Simulation summary

## an isolated pair of neutral Sc and Ti atoms, lowest electronic state found, classical scattering by the repulsive part of the potential, by centre-of-mass energy
scalar-relativistic PBE0 results
remark: not checked against measurements
momentum-transfer cross section (at 100 eV): 3.20 Å²
momentum-transfer cross section (at 300 eV): 1.88 Å²
momentum-transfer cross section (at 1000 eV): 0.967 Å²
momentum-transfer cross section (at 3000 eV): 0.451 Å²

## In-Ga-O in the amorphous phase (In:Ga at. ratio 1:1), O atom (bonded to 1 In and 2 Ga at 1.84 to 2.17 Å), defect-free, quenched sample 3
LAK on r2SCAN geometries results
remark: such values missed their lab check; a learned potential made the glass
quadrupole coupling C_Q of ¹⁷O: 4.07 MHz

## interstitial-type H defect near the boundary of non-crystalline SiO$_2$ on non-crystalline InGaZnO$_4$, 3.5 Å into the amorphous InGaZnO4 from interface 1, bonded to 1 O at charge +1, bonded to 1 Ga at charge -1
HISS results
remark: one site in one model; shallow levels aren't counted
stable charge across the gap of amorphous InGaZnO4: 1 e

## Se-site substitutional SH in a single layer of InSe in vacuum
r2SCAN+rVV10 results
remark: depends on the cell's size; not checked against measurements
formation energy when neutral (from α-S, H2 gas and solid Se): 1.43 eV

## bare W(110), reaction MoOF4 → MoF4* + O* at a full inhibitor layer of butanethiol (bound by BuSH → C4H9* + S* + ½ H2; 2.7 per nm²), 1.48 nm² cell
r2SCAN+rVV10 results
remark: not checked against measurements; the inhibitors move aside, over an unknown barrier
reaction energy (from the separated reactants to the adsorbed products): -2.59 eV

## Sb-for-Si substitution at an undercoordinated Si site (three Si–N back bonds, one dangling bond) near the interface in SiO$_2$-capped Si$_3$N$_4$, 6.8 Å into the amorphous Si3N4 from interface 1
DFT-r2SCAN results
remark: one site in one model; shallow levels aren't counted; the defect moves or rebonds away from this site
stable charge with the Fermi level at the VBM of amorphous Si3N4: 0.00 e
stable charge with the Fermi level at the CBM of amorphous Si3N4: -2 e

## normal Zn-O bond near the interface of a-HfO$_2$ on a-InGa$_3$Zn$_2$O$_8$, 0.3 Å into the amorphous HfO2 from interface 1, total charge 0, reaction: Zn-O + H2 → Zn-H + H-O
DFT-HSE06 results
remark: one path at one site in one model; the bonds that change differ from those named; an end point may not be fully relaxed; may include a change elsewhere in the stack; the end differs between HSE06 and r2SCAN; not checked against measurements
energy of the final state relative to the neutral site alone and H2 in the gas: 0.46 eV

## α-cristobalite SiO$_2$(101) with 4.9 single Si-OH groups per nm², reaction O-Sn(NMe2)3* + H → O-Sn(NMe2)2* + HNMe2 (ligand's removal by a hydrogen atom; following O-H* + Sn(NMe2)4 → O-Sn(NMe2)3* + HNMe2; the grafted Sn is bonded to one O of the surface), 1.63 nm² cell
RPBE//r2SCAN+rVV10 results
remark: not checked against measurements
reaction energy (from the separated reactants to the separated products): -2.49 eV
reaction energy (from the separated reactants to the separated products, at the best site found): -2.72 eV
reaction energy (from the separated reactants to the adsorbed products, before desorption): -2.49 eV
desorption energy of the gaseous product: 0.00 eV

## the gas-phase ligand exchange BCl3 + BH3 → BHCl2 + BH2Cl
ωB97M-V//ωB97X-D3(BJ) results
remark: not checked against measurements
transition-state enthalpy at 298 K (relative to the separated reactants, singlet path, step 2 of 2): -15.8 kJ/mol

## ferroelectric orthorhombic O$_2$Zr, zirconium-site phosphorus (P$_{Zr}$)
DFT-HSE06 results
remark: this method missed its lab check
highest stable charge: 1 e
lowest stable charge: -1 e

## gaseous AlMe(NMe2)⁻, singlet, anion of: (dimethylamido)(methyl)aluminium
ωB97X-D3(BJ) results
Al-C distance (center to ligand): 2.053 Å
Al-N distance: 1.875 Å
C-Al-N angle: 101 degrees

## amorphous Si$_{28}$B$_{24}$N$_{54}$C$_8$H$_{10}$ cell representing SiBCN with 8 at.% H, one CO molecule, at one cell's lowest site, centred 3.24 Å from the nearest atom of the undisturbed glass, closest contact C to H 2.68 Å
r2SCAN+rVV10 results
remark: not checked against measurements; the glass is a bond-switching model; for the intact gas, which may also react with the glass
solution energy (from the free gas, negative if bound): -0.42 eV
zero-point correction to the solution energy: 0.02 eV